Computed values

HSE06 hybrid DFT gives aluminum-site iridium in ordered In0.75Al0.25As in No. 215 (ordered phase of the alloy) a d_min(Ir–As), q = +2 of 2.37 Å, a displacement of Ir from the lattice site in charge state +2 of 0.01 Å, a d_min(Ir–As), q = +1 of 2.38 Å, a displacement of Ir from the lattice site in charge state +1 of 0.09 Å, a d_min(Ir–As), q = -1 of 2.43 Å and a displacement of Ir from the lattice site in charge state -1 of 0.01 Å.